Computed values

When cleavage fracture on (110) planes in O1 Sr1 [Fm-3m, no. 225] (stepped cut, 5.16 × 7.30 Å cell) is calculated with HSE06 on r2SCAN geometries (remark: not checked against measurements), the relaxed work of separation W_sep for the lowest-energy structure found with r2SCAN (both surfaces combined) is 1.78 J/m2.

We ran PBEsol ΔSCF on r2SCAN+rVV10 geometries on a W atom (in F5W; bonded to 5 F, and to Rh of the surface) of the adsorbed product of the step WF6 → WF5* + F* on adsorbate-free Rh (111) facet (coverage = 1.01/nm2) (remark: not checked against measurements; the product may have lower forms; less sure for a transition metal in a compound) and found that its XPS chemical shift of W 4f7/2 vs. W bonded to 6 F in WF6(g) (adsorbate-free surface work function added) is -5.91 eV.

When Mg on Al's site next to Mg on Al's site in α-Al2O3 [R-3c] (charge +1, spin 3/2, about C1 symmetry, nucleus: Al with 6 O at 1.83 to 2.01 Å, 1.83 Å from the atom with the most spin, mean of 2 alike) is calculated with r2SCAN on HSE06 geometries (remark: the ground state is unsure), the quadrupole coupling constant CQ(²⁷Al) is 3.58 MHz and the N↑ − N↓ in the atom's Voronoi cell is -0.008 electrons.

When a Zn atom (bonded to 4 O; 3.65 Å from the defect) at an O vacancy (charge +2; the missing O was bonded to 2 In and 1 Ga; nearest metals Ga at 2.0 Å, In at 2.4 Å, In at 2.4 Å, Zn at 3.1 Å and Ga at 3.3 Å) in a-InGaZnO (In:Ga:Zn = 2:1:2) is calculated with LAK on r2SCAN geometries (remark: such values missed their lab check; a learned potential made the glass), the ⁶⁷Zn C_Q is 16.1 MHz.

When a single Pt adatom on Ge(100)-(2×1), with one H on each dimer atom is calculated with PBEsol (remark: the same calculation in r2SCAN+rVV10 missed its lab check on metal adatoms; a lower site may have been missed; the adatom is metastable, as it's lower once it enters or rearranges the surface; it has partly or wholly broken a bond of the surface), the atomic adsorption energy with respect to the isolated atom (negative means binding) is -4.937 eV.

When the reaction SiIOCH3* → CH3O* + SiI* on Si-terminated HfSi(210) (axes b < c < a) is calculated with rev-vdW-DF2 (remark: this method missed its lab check), the activation energy (Ea) relative to the adsorbed reactant state is 0.56 eV.

When the reaction Cu(dmap)2* → Cu(dmap)* + dmap* on Al-terminated θ-CuAl2(001) precovered with 16.4 H per nm² (1.83 nm² cell, dmap: 1-dimethylamino-2-propoxide) is calculated with r2SCAN+rVV10//rev-vdW-DF2 (remark: the same calculation in rev-vdW-DF2 missed its lab check on clean surfaces' barriers; the surface itself rearranges; the layer rearranges into a higher form than its reference, and a lower one may exist; may include a further rebuilding of the surface; the clean surface's value is doubtful; it binds differently on the clean surface), the change in transition-state energy from the clean surface, with both energies relative to the gas is 1.01 eV.

When a surface Ti atom (bonded to 5 N, and to O of the adsorbate; 0.1 Å above the adsorbate-free surface's top heavy atom) beside reacted SOCl2 (split into OS (on Ti) and 2 × Cl (on Ti)) on pristine TiN(100) (coverage = 0.86/nm2) is calculated with RPBE ΔSCF on r2SCAN+rVV10 geometries (remark: its lab check passed, but had no case like this; other products may be lower), the binding energy offset of the titanium 2p3/2 photoemission peak from the substrate's own peak is 0.54 eV.

We ran a mean-field microkinetic model on optB88-vdW//rev-vdW-DF2 (worse than guessing on published processes) on Cu(P(CH3)3)(acac)/H2O2 thermal ALD of Cu on Cu(111) (doses: 10 Pa for 2 s then 100 Pa for 10 s, with 5 s purges, acac: acetylacetonate) (remark: this model missed its lab check; the model has no sink for the precursor's carbon, so any that stays limits growth; saturation is unsure, as dense layers rebuild the surface; unlimited, CVD-like growth from an endless supply of gas, with solid C favoured; not yet steady) and found that its net areal density of Cu atoms added per cycle at 100 °C is 1500 atoms/nm².

When the Ge-Ge bond of the germanium cluster model GeH2(GeH3)-GeH3 undergoing oxidation by H2O2 plus HF in aqueous solution (one-step oxidation mechanism, with 3 additional explicit waters, etchant as a preformed complex at 1 M) is calculated with ωB97M-V/C-PCM//B3LYP-D4 (remark: this method missed its lab check; the change with temperature is unreliable; B3LYP-D4 and ωB97M-V disagree, so the saddle may be misplaced; probably too high, as this functional overestimates saddles with a long O-O bond; ωB97M-V's barriers for Ge and SiGe are far above those from measured etch rates), the log10(k_Eyring/s⁻¹) per bond at 80 °C with 1 mol/L pre-associated etchant is -13.3.

We ran r2SCAN on the nearest metal to an H on metal at an O vacancy holding one H (charge -1; with two electrons trapped on metals) in a-InGaZnO (In:Ga:Zn = 1:4:1) (remark: such values missed their lab check; a learned potential made the glass; some sites may ionize in a larger cell; some sites include a lasting rearrangement of the glass; most sites are probably less stable than at charge +1) and found that its magnitude of the ⁶⁷Zn quadrupole coupling constant C_Q, averaged over 6 sites where the metal is Zn is 21.2 MHz, its minimum magnitude of the ⁶⁷Zn quadrupolar coupling constant C_Q over 6 sites where that atom is Zn is 8.6 MHz, its 6-site maximum of the magnitude of C_Q = eQV_zz/h for Zn-67 where the atom in question is Zn is 35.4 MHz, its site-to-site variation in the absolute ⁶⁷Zn quadrupole coupling constant C_Q (1σ, 6 zinc sites) is 11.1 MHz, its average absolute quadrupolar coupling constant C_Q of Zn-67, 3 sites bonded to 3 O and 1 H is 20.4 MHz and its average absolute quadrupolar coupling constant C_Q of Zn-67, 3 sites bonded to 4 O and 1 H is 21.9 MHz.

We ran rev-vdW-DF2 on an ordered monolayer of the phosphonic acid C11H23O3P (R-PO(OH)2 → RPO3H* + H*, R = undec-10-enyl, H* on a surface anion) on rutile SnO2, clean (110) surface (2.33 molecules per square nanometre, with 1 in the computational cell) (remark: not checked against measurements; sensitive to the slab's thickness; protons moved, so the layer isn't quite the equation's product) and found that its monolayer formation energy per molecule from the uncoated substrate and the vapor (negative values favorable) is -4.42 eV and its monolayer formation energy per unit area from the uncoated surface and the gas (negative if favourable) is -10.3 eV/nm².

When a Ga atom (bonded to 4 O at 1.81 to 1.87 Å) (the lower in coupling of 2 such) in a-InGaZnO (In:Ga:Zn = 1:2:1) (undefected host, quenched structure no. 6) is calculated with HSE06 on r2SCAN geometries (remark: such values missed their lab check; a learned potential made the glass), the nuclear quadrupole coupling constant C_Q of ⁷¹Ga is 11.1 MHz.

When an Al–Be defect pair (Al_Ga–Be_Ga) in Ga1 N1 (total magnetic moment 1 μB for q = 0 and 0 μB for q = -1) is calculated with HSE06 + one-dimensional multiphonon theory (remark: from an extrapolated curve; other routes probably dominate; such values missed their lab check badly, and real capture can be far faster), the hole trapping cross-section at room temperature, direct multiphonon mechanism, trap charge -1 before capture is 8.3e-18 cm², the hole trapping cross-section at 150 K, direct multiphonon mechanism, trap charge -1 before capture is 5.5e-18 cm², the hole trapping cross-section at 450 K, direct multiphonon mechanism, trap charge -1 before capture is 1.1e-17 cm², the Cp (300 K, direct multiphonon capture, defect charge q = -1 before capture) is 8.3e-11 cm³/s and the local Arrhenius activation energy of the cross-section for capturing a hole at charge -1, near 300 K is 0.02 eV.

We ran HISS on O vacancy near the amorphous La2O3/amorphous HfO2 interface (4.5 Å from interface 2 in a-La2O3, coordinated by 4 La) (remark: one site in one model; not converged with the cell's size; a lower structure may be missing; the same calculation in HSE06 missed its lab check) and found that its thermodynamic charge-state transition energy (+2/+1) measured from the valence band top of amorphous La2O3 is 3.64 eV.

We ran RPBE on manganese substituting for nickel at the coincidence interface of NiAl(110) with body-centered cubic tantalum (110) (A = 0.70 nm² per solute, coincidence lattice of 2:3 surface meshes, azimuthal rotation 0°, Ta strained by 0.1% and 0.1%) (remark: the same calculation in r2SCAN missed its lab check; an idealized interface, with no sites tried inside the Ta; the conductor would break within itself first) and found that its Rice-Wang change in work of separation per solute atom, solute on the Ta fracture surface (negative if embrittling) is 0.72 eV.

When a surface W atom (bonded to H and 10 W; level with the adsorbate-free surface's top heavy atom) beside intact adsorbed SiMe3(NEt2) on adsorbate-free W (110) facet (coverage = 0.88/nm2) is calculated with r2SCAN on r2SCAN+rVV10 geometries, the ground-state q_Bader(W) is 0.00 e and the Bader atomic charge q(W) in the core-hole final state, hole charge counted is -0.58 e.

When substitutional Ge on the La site (Ge_La) in hexagonal La2O3 [P-3m1, no. 164] (total magnetic moment 1 μB for q = -2 and 0 μB for q = -3) is calculated with r2SCAN (remark: one charge is never the lowest (negative U); it has rearranged away from the named sites; such values missed their lab check), the structural relaxation energy of the q = -2 state from the atomic positions of the q = -3 state is 0.84 eV, the Huang-Rhys parameter for charge state -2, from the relaxed geometry of charge state -3 is 34, the effective mode energy in charge state -2, one-dimensional -2/-3 configuration coordinate is 18 meV, the structural relaxation energy of the q = -3 state from the atomic positions of the q = -2 state is 0.88 eV, the Huang-Rhys parameter for charge state -3, from the relaxed geometry of charge state -2 is 33 and the effective mode energy in charge state -3, one-dimensional -2/-3 configuration coordinate is 20 meV.

When the reaction WO2Cl2(g) + Si2Cl6(g) → WO2(SiCl3)Cl(g) + SiCl4(g) is calculated with transition-state theory with Eckart tunneling on PBE0-D3(BJ)//ωB97X-D3(BJ) (remark: not checked against measurements), the log10(k∞/cm³ molecule⁻¹ s⁻¹) at 100 °C is -47.7, the log10(k∞/cm³ molecule⁻¹ s⁻¹) at 200 °C is -41.0, the log10(k∞/cm³ molecule⁻¹ s⁻¹) at 300 °C is -36.6 and the log10(k∞/cm³ molecule⁻¹ s⁻¹) at 400 °C is -33.5.

We ran RPBE//r2SCAN+rVV10 on the reaction O-H* + Si2Cl6 → O-Si(SiCl3)Cl2* + HCl (first ligand exchange; SiCl3 = trichlorosilyl) on dried amorphous SiO2, with strained, exposed Si and 1.4 free OH per nm² (1.45 nm² cell) (remark: not checked against measurements; one patch of a glass that a learned potential made) and found that its overall reaction energy ΔE (isolated reactants → isolated products) is 0.22 eV and its pre-desorption reaction energy E_rxn (vs. separated reactants) is 0.95 eV.

When an O atom (bonded to 1 Ga and 2 Zn; 3.92 Å from the defect) at interstitial H (charge -1; as H on metal; nearest metals Zn at 1.5 Å, Zn at 2.0 Å, Zn at 2.7 Å, Zn at 2.8 Å and Zn at 3.0 Å) in amorphous oxide of Ga and Zn in the atomic ratio 1:5 is calculated with LAK on r2SCAN geometries (remark: such values missed their lab check; a learned potential made the glass; usually not the lowest form at this charge), the ¹⁷O C_Q is 3.75 MHz.

When Re diffusion along the (10-11)[1-210] symmetric tilt grain boundary in hcp Ru is calculated with r2SCAN (remark: this method missed its lab check), the Re–V pair migration energy along [1-210] (Ru sites) is 2.00 eV and the Re–V pair migration energy along [10-1-2] (Ru sites) is 2.61 eV.

When an ordered monolayer of the thiol C11H22S (R-SH → RS* + ½ H2, R = undec-10-enyl) on Ir(111) (clean surface) (5.24 molecules per square nanometre, with 1 in the computational cell) is calculated with rev-vdW-DF2 (remark: this kind of calculation missed its lab check; such tilts were far too large), the chain tilt with respect to the substrate normal is 12 deg.

We ran PBEsol on a Zn adatom on Nb(110) (remark: the same calculation in r2SCAN+rVV10 missed its lab check on barriers) and found that its surface migration energy by the hopping mechanism, easiest direction is 0.156 eV.

We ran B3LYP-D4/C-PCM on the third transition state in the aqueous cleavage of the Hf-O bond of Hf(OH)3-OY(OH)2(H2O) (a cluster model of doped or mixed HfO2) by H3PO4 (3 further explicit waters, etchant at 1 mol/L, a path on which the metal first binds the new group; at this point: Hf-O breaks) and found that its internuclear distance of the scissile Hf–O bond to the leaving group is 2.734 Å and its imaginary frequency magnitude is 179 1/cm.

When Al(acac)Cl adsorbed on Al-terminated Ni2Al3(10-11) (acac: acetylacetonate) is calculated with optB88-vdW//rev-vdW-DF2 (remark: the same calculation in rev-vdW-DF2 missed its lab check), the formation energy w.r.t. Al(s) + CH4(g) + H2O(g) + HCl(g) + H2(g) is -0.45 eV.

We ran r2SCAN+rVV10 with HSE06 band edges on substitutional Ca on the Ge site (Ca_Ge) in cristobalite-like GeSe2 [I-42d, no. 122] (remark: a further charge may be stable) and found that its upper limit of the stable charge-state range is 0.00 e and its lowest value of q among the stable charge states is -2 e.

When the reaction F(g) → F(surface) on initially bare 4H-SiC(11-20), after adsorbing 7.5 F per nm² (1.07 nm² cell) is calculated with r2SCAN+rVV10 (remark: this method missed its lab check on metals), the mean energy change of the reaction on going from zero to this coverage is -5.60 eV.

We ran HSE06 ΔSCF on a Si atom (bonded to 2 O at 1.64 to 1.69 Å, 1 C at 1.86 Å and 1 Si at 2.48 Å; 1.5 Å from the defect's centre; 0.6 Å into the amorphous SiO2 from the interface) at an O vacancy (charge 0; 1.7 Å into the amorphous SiO2 from the interface) in a stack of SiO2/4H-SiC(11-20) (remark: atoms' shifts narrowly missed their lab check; one small model of the interface; the frozen core made Si's shifts 12% too large in test molecules) and found that its Si 2p binding energy shift with respect to the same atom without the defect is -0.78 eV.

When a Ga atom (bonded to 4 O; to 6 O without the defect; 2.24 Å from the defect) at an O vacancy (charge +2; the missing O was bonded to 2 In and 1 Ga; nearest metals In at 2.1 Å, Ga at 2.2 Å, In at 2.5 Å, In at 2.9 Å and In at 3.1 Å) in amorphous oxide of In and Ga in the atomic ratio 1:2 is calculated with r2SCAN (remark: such values missed their lab check; a learned potential made the glass; includes a lasting rearrangement of the glass), the nuclear quadrupole coupling constant C_Q of ⁷¹Ga is 17.3 MHz and the quadrupolar asymmetry is 0.26.

When an O atom (bonded to 3 Ga; 2.87 Å from the defect) at an O vacancy (charge 0; the missing O was bonded to 2 Ga and 1 Zn; nearest metals Ga at 1.6 Å, Ga at 1.6 Å, Zn at 2.3 Å, Ga at 2.9 Å and Ga at 3.2 Å) in amorphous oxide of Ga and Zn in the atomic ratio 5:1 is calculated with r2SCAN (remark: such values missed their lab check; a learned potential made the glass), the ¹⁷O C_Q is 6.18 MHz and the quadrupolar asymmetry is 0.38.

When Al(acac)(CH3)2 adsorbed on Al/Cu-terminated η2-CuAl(001) (axes b < c < a) (acac: acetylacetonate) is calculated with rev-vdW-DF2 (remark: this method missed its lab check on binding energies), the G_ads (harmonic), 10 Pa, 200 °C is -0.62 eV, the G_ads (harmonic), 10 Pa, 300 °C is -0.29 eV and the G_ads (harmonic), 10 Pa, 400 °C is 0.04 eV.